Calculated properties

Crystal	Space group	Case	Functional	Remark	Formation energy [eV]
InB5Al2N8	I-4m2	neutral In-on-Al antisite defect, 32-atom cell, from the pure elements	DFT-r2SCAN	doubtful	5.19
Nb2WVO8	Cmm2	neutral Nb vacancy (site 2 of 2), 24-atom cell, from the pure elements	DFT-PBEsol	not the ground state	3.73